Calculated properties

Formula  Space group  Method  Incompressibility [GPa]
ZnBeO2  P41212, tetragonal  DFT-r2SCAN  169
ScHfNb2N4  P-3m1, trigonal  DFT-r2SCAN  287